{"formula": "Hf6TaSi7", "sg": "C2/m", "xc": "DFT (PBE)", "mean distance from the Si site to its 6 nearest neighbours [Å]": 2.662}
{"formula": "monoclinic cadmium metasilicate", "sg": "Cm", "xc": "DFT (PBEsol)", "mean distance from the Si site to its 6 nearest neighbours [Å]": 1.955}
{"formula": "monoclinic ZrMg4SiO8", "sg": "C2/m", "xc": "DFT (PBEsol)", "mean distance from the Si site to its 6 nearest neighbours [Å]": 1.856}
{"formula": "ZrSiO4", "sg": "P2/c", "xc": "DFT (PBEsol)", "mean distance from the Si site to its 6 nearest neighbours [Å]": 1.827}
{"formula": "monoclinic Zr2HfSiO8", "sg": "Cm", "xc": "DFT (r2SCAN)", "mean distance from the Si site to its 6 nearest neighbours [Å]": 1.849}
{"formula": "monoclinic SiPSe3", "sg": "C2/m", "xc": "rev-vdW-DF2", "mean distance from the Si site to its 6 nearest neighbours [Å]": 2.543}